the reaction Al(CH3)F* → Al(CH3)* + F* on Ru(0001) was studied in optB88-vdW//rev-vdW-DF2 (remark: this method puts whole depositions too far uphill), where its energy change of the surface reaction, each species adsorbed on its own equals 0.89 eV.
the surface reaction AlF₂_ads → AlF_ads + F_ads on single-crystal Mo(110) was studied in optB88-vdW//rev-vdW-DF2 (remark: this method puts whole depositions too far uphill), where its energy change of the surface reaction, each species adsorbed on its own equals 0.18 eV.